Calculated properties

(001)-oriented LaBiOSe2 surface in P4/nmm, top layer Se, then Bi by r2SCAN+rVV10 → filled surface-state position with respect to the VB maximum 0.26 eV, direction-averaged surface stress (tensile positive) 0.4 N/m
Ag3(NO3)2(N3) in Cmc21, (100)-oriented surface, top layer O, then NO by r2SCAN → filled surface-state position with respect to the VB maximum 0.33 eV, direction-averaged surface stress (tensile positive) -0.2 N/m
(010)-oriented BaUSi2O8 surface in Cmcm, top layer O, then Ba by r2SCAN → filled surface-state position with respect to the VB maximum 0.67 eV, energy of the lowest unoccupied surface state below the CBM 0.16 eV, direction-averaged surface stress (tensile positive) -1.3 N/m
Sr3Al2N4 in Pnna, (101) surface, ending in Sr over Sr and N by r2SCAN → filled surface-state position with respect to the VB maximum 0.11 eV, energy of the lowest unoccupied surface state below the CBM 1.45 eV, direction-averaged surface stress (tensile positive) 2.0 N/m
(010)-oriented ordered Sr0.5Ca0.5SnO3 surface in Pmn21, top layer 2 O, then Ca by r2SCAN → filled surface-state position with respect to the VB maximum 0.61 eV, energy of the lowest unoccupied surface state below the CBM 0.15 eV, direction-averaged surface stress (tensile positive) 0.3 N/m
(001)-oriented Sr3Ga4O9 surface in P-1, top layer GaO, then O by r2SCAN → filled surface-state position with respect to the VB maximum 0.59 eV, direction-averaged surface stress (tensile positive) 0.5 N/m
(10-12)-oriented ScTiSbO6 surface in P-31c, top layer 2 O, then 2 O and TiSb by r2SCAN → filled surface-state position with respect to the VB maximum 0.32 eV, direction-averaged surface stress (tensile positive) 0.9 N/m
(101)-oriented Zr2Pt2GaBi surface in I-42d, top layer a half-occupied layer of Pt, then ZrBi by r2SCAN → filled surface-state position with respect to the VB maximum 0.26 eV, energy of the lowest unoccupied surface state below the CBM 0.59 eV, direction-averaged surface stress (tensile positive) 1.9 N/m